Crystal & Space group & Case & Method & Time of the highest potential energy [fs] & Distance of the struck atom from its site (at the highest potential energy) [Å] & Closest C-C approach in the cell [Å] & Closest C-Si approach in the cell [Å] & Closest Si-Si approach in the cell [Å] \\
\hline
SiC & P6_3mc & C knock-on, 4H, one of the inequivalent sites, 4 bonds to Si, 192-atom cell, T = 0 K, recoil ~3° off [10-10], 59° off the vector to a bonded neighbor, impact parameter b = 0.7 Å for Si lying 3.5 Å ahead, E_PKA = 32.6 eV, single run & r²SCAN molecular dynamics & 36.7 & 4.34 & 1.19 & 1.29 & 2.18 \\